Within Boltzmann equation in r2SCAN, La2TiO5 in Pnma, orthorhombic is found to have an off-diagonal fraction κ_OD/κ_L at 300 K (BTE, r2SCAN) of 20.32 %, a ratio of maximum to minimum directional lattice thermal conductivity at 300 K from the Boltzmann transport equation with the r2SCAN functional of 2.28, a minimum principal component of κ_ph(300 K) from the BTE at the r²SCAN level of 1.91 W m⁻¹ K⁻¹, a mean ratio of phonon line width to phonon frequency at 300 K (DFT-BTE, r2SCAN) of 4.48 % and a Tr(κ_L)/3 (r2SCAN, T = 300 K) of 2.78 W m⁻¹ K⁻¹.

The (20-1) surface of Sr3Ge2N2 in P21/m was studied in DFT (r2SCAN), where its surface formation energy equals 0.72 J/m^2.

Within r2SCAN+rVV10, Sc2TeSe2 in Immm, orthorhombic is found to have a net magnetic moment μ of 0.00 μB/atom.

CrTa2O6 in P42/mnm was studied in r2SCAN with the gap of HSE06, with independent particles, where its 248 nm k value of the film equals 0.27 and its refractive index n of the film at 248 nm equals 2.51.

Within r2SCAN+rVV10, ZrCoGe2 in P4/nmm, tetragonal is found to have a plasma frequency ω_p along a of 4.33 eV, a b-axis plasma energy ħω_p of 4.33 eV, a Drude plasma frequency for E ∥ c of 3.14 eV and a plasma frequency maximized over polarization directions of 4.33 eV.

YMn6Ge6 in P6/mmm, hexagonal was studied in DFT (r2SCAN), where its modulus of rigidity (G) equals 96 GPa and its Young's modulus of elasticity equals 233 GPa.

Within r2SCAN+rVV10, ZnInAlTe4 in P2/m, monoclinic is found to have a modulus of rigidity (G) of 17 GPa and a Young's modulus of elasticity of 42 GPa.

CaHfBr6 in P-31m was studied in PBE0, of the electrons alone, at long wavelengths, where its birefringence δ equals 0.130 and its index of refraction (n) equals 1.588.